{"formula": "SiO2 in the amorphous state", "case": "one Cl2 molecule, at the bottleneck of one simulation cell, within a ring of 9 Si and 9 O, centered 2.13 Å from the nearest atom of the unperturbed glass, shortest contact Cl···O 2.70 Å", "xc": "r2SCAN+rVV10", "remark": "not checked against measurements; a learned potential made the glass", "barrier to permeation (highest point of the easiest path through the glass, relative to the free gas) [eV]": 1.37, "barrier to diffusion (highest point of the easiest path through the glass, relative to the lowest site) [eV]": 2.01, "zero-point correction to the barrier to permeation [eV]": 0.04}
{"formula": "carbon-doped oxide (SiCOH) with two CH3 for every three Si (amorphous Si27C18O45H54 model)", "case": "one CH4 molecule", "xc": "r2SCAN on r2SCAN+rVV10 geometries", "remark": "not checked against measurements; the glass is a bond-switching model; in some cells the gas only turns or shifts at the saddle, or one of the path's saddles is unconfirmed, so the barrier may be too low, or a lower path may be missing, or the top is approximate, as no saddle converged, or what the saddle joins is unconfirmed, or the barrier is only a lower bound for its path", "barrier to permeation (highest point of the easiest path through the glass, relative to the free gas, median over 5 cells) [eV]": 0.37, "barrier to diffusion (highest point of the easiest path through the glass, relative to the lowest site, median over 5 cells) [eV]": 0.41}
{"formula": "amorphous Si28B6P4O75 (BPSG, 3 B : 2 P : 14 Si)", "case": "one Cl2 molecule, at one cell's bottleneck, in a ring of 7 Si, 3 B, 1 P and 11 O atoms, centred 1.73 Å from the nearest atom of the undisturbed glass, closest contact Cl to B 2.62 Å", "xc": "r2SCAN on r2SCAN+rVV10 geometries", "remark": "not checked against measurements; the glass is a bond-switching model; bonds of the glass change", "barrier to permeation (highest point of the easiest path through the glass, relative to the free gas) [eV]": 2.09, "barrier to diffusion (highest point of the easiest path through the glass, relative to the lowest site) [eV]": 2.10}
{"formula": "Si28B24N54C8H10 model of amorphous SiBCN with 8 at.% hydrogen", "case": "one N2 molecule, at one cell's bottleneck, in a ring of 3 Si, 4 B, 1 C and 6 N atoms, centred 1.4 Å from the nearest atom of the undisturbed glass, closest contact N to H 1.91 Å", "xc": "rev-vdW-DF2 on r2SCAN+rVV10 geometries", "remark": "not checked against measurements; the glass is a bond-switching model; for the intact gas, which may also react with the glass", "barrier to permeation (highest point of the easiest path through the glass, relative to the free gas) [eV]": 2.08, "barrier to diffusion (highest point of the easiest path through the glass, relative to the lowest site) [eV]": 2.47}
{"formula": "Si4O5N2 in the amorphous state", "case": "one Xe atom, diffusion bottleneck of a single cell, in an Si6N1O5 ring, centered 1.95 Å from the closest atom of the guest-free glass, closest contact d(Xe–O) = 2.69 Å", "xc": "r2SCAN on r2SCAN+rVV10 geometries", "remark": "not checked against measurements; a learned potential made the glass", "barrier to permeation (highest point of the easiest path through the glass, relative to the free gas) [eV]": 5.03, "barrier to diffusion (highest point of the easiest path through the glass, relative to the lowest site) [eV]": 4.83}
{"formula": "Si40O40N18C10H14 model of amorphous SiOCN with 11 at.% hydrogen", "case": "one HF molecule, at the bottleneck of one simulation cell, centered 2.16 Å from the nearest atom of the unperturbed glass, shortest guest–host contact H···N 2.16 Å", "xc": "PBE0-D3(BJ) on r2SCAN+rVV10 geometries", "remark": "not checked against measurements; the glass is a bond-switching model; for the intact gas, which may also react with the glass; the gas only turns or shifts at the saddle", "barrier to permeation (highest point of the easiest path through the glass, relative to the free gas) [eV]": 0.07, "barrier to diffusion (highest point of the easiest path through the glass, relative to the lowest site) [eV]": 0.77}
{"formula": "phosphosilicate glass with one P to eight Si (modelled as Si32P4O74)", "case": "one CO molecule, at one cell's bottleneck, centred 2.24 Å from the nearest atom of the undisturbed glass, closest contact C to O 2.58 Å", "xc": "r2SCAN on r2SCAN+rVV10 geometries", "remark": "not checked against measurements; the glass is a bond-switching model; what the saddle joins is unconfirmed; the top is approximate, as no saddle converged", "barrier to permeation (highest point of the easiest path through the glass, relative to the free gas) [eV]": 0.98, "barrier to diffusion (highest point of the easiest path through the glass, relative to the lowest site) [eV]": 1.01}
{"formula": "Si2N2O in the amorphous state", "case": "one Ne atom, diffusion bottleneck of a single cell, in an Si6N5O1 ring, centered 1.92 Å from the closest atom of the guest-free glass, closest contact d(Ne–O) = 2.19 Å", "xc": "rev-vdW-DF2 on r2SCAN+rVV10 geometries", "remark": "not checked against measurements; a learned potential made the glass", "barrier to permeation (highest point of the easiest path through the glass, relative to the free gas) [eV]": 1.59, "barrier to diffusion (highest point of the easiest path through the glass, relative to the lowest site) [eV]": 1.73}
{"formula": "Al2O3 in the amorphous state", "case": "one He atom, at the bottleneck of one simulation cell, within a ring of 4 Al and 4 O, centered 1.91 Å from the nearest atom of the unperturbed glass, shortest contact He···O 2.05 Å", "xc": "r2SCAN+rVV10", "remark": "not checked against measurements; a learned potential made the glass", "barrier to permeation (highest point of the easiest path through the glass, relative to the free gas) [eV]": 1.54, "barrier to diffusion (highest point of the easiest path through the glass, relative to the lowest site) [eV]": 1.40, "zero-point correction to the barrier to permeation [eV]": 0.09}
{"formula": "SiO2 glass with six Si atoms per OH group (represented by Si36O75H6)", "case": "one He atom, at the migration bottleneck of one model cell, inside a ring containing 7 Si and 7 O, centre 1.98 Å from the nearest atom of the guest-free glass, minimum guest–host distance 2.07 Å (He–H)", "xc": "rev-vdW-DF2 on r2SCAN+rVV10 geometries", "remark": "not checked against measurements; the glass is a bond-switching model", "barrier to permeation (highest point of the easiest path through the glass, relative to the free gas) [eV]": 0.32, "barrier to diffusion (highest point of the easiest path through the glass, relative to the lowest site) [eV]": 0.38}
{"formula": "hydrogenated amorphous silicon carbide (SiC:H) with 42% H (modelled as Si40C44H60)", "case": "one NO molecule, at one cell's bottleneck, centred 1.61 Å from the nearest atom of the undisturbed glass, closest contact N to H 1.92 Å", "xc": "r2SCAN on r2SCAN+rVV10 geometries", "remark": "not checked against measurements; the glass is a bond-switching model; the search can miss sites where the gas takes an electron or reacts; for the intact gas, which may also react with the glass", "barrier to permeation (highest point of the easiest path through the glass, relative to the free gas) [eV]": 1.00, "barrier to diffusion (highest point of the easiest path through the glass, relative to the lowest site) [eV]": 0.98}
{"formula": "ZrSiO4 in the amorphous state", "case": "one He atom, diffusion bottleneck of a single cell, in an Zr2Si4O6 ring, centered 1.8 Å from the closest atom of the guest-free glass, closest contact d(He–O) = 2.10 Å", "xc": "PBE0-D3(BJ) on r2SCAN+rVV10 geometries", "remark": "the same calculation in r2SCAN+rVV10 missed its lab check on average over such films; a learned potential made the glass", "barrier to permeation (highest point of the easiest path through the glass, relative to the free gas) [eV]": 1.01, "barrier to diffusion (highest point of the easiest path through the glass, relative to the lowest site) [eV]": 0.98}
{"formula": "hydrogenated amorphous silicon carbonitride (SiCN:H) with 39% H (modelled as Si36N22C28H54)", "case": "one triplet O2 molecule, at one cell's bottleneck, centred 2.02 Å from the nearest atom of the undisturbed glass, closest contact O to H 2.09 Å", "xc": "rev-vdW-DF2 on r2SCAN+rVV10 geometries", "remark": "not checked against measurements; the glass is a bond-switching model; the search can miss sites where the gas takes an electron or reacts", "barrier to permeation (highest point of the easiest path through the glass, relative to the free gas) [eV]": 0.30, "barrier to diffusion (highest point of the easiest path through the glass, relative to the lowest site) [eV]": 0.45}
{"formula": "organosilicate glass (SiCOH) with one methyl group to each Si (modelled as Si22C22O33H66)", "case": "one N2 molecule, at one cell's bottleneck, centred 1.54 Å from the nearest atom of the undisturbed glass, closest contact N to H 2.46 Å", "xc": "r2SCAN on r2SCAN+rVV10 geometries", "remark": "not checked against measurements; the glass is a bond-switching model; the gas only turns or shifts at the saddle; the top is approximate, as no saddle converged", "barrier to permeation (highest point of the easiest path through the glass, relative to the free gas) [eV]": 0.67, "barrier to diffusion (highest point of the easiest path through the glass, relative to the lowest site) [eV]": 0.63}
{"formula": "hydrogenated amorphous carbon (a-C:H, 36 at.% H, C96H54 cell)", "case": "one Ar atom", "xc": "PBE0-D3(BJ) on r2SCAN+rVV10 geometries", "remark": "not checked against measurements; the glass is a bond-switching model", "barrier to permeation (highest point of the easiest path through the glass, relative to the free gas, median over 5 cells) [eV]": 2.07, "barrier to diffusion (highest point of the easiest path through the glass, relative to the lowest site, median over 5 cells) [eV]": 1.97}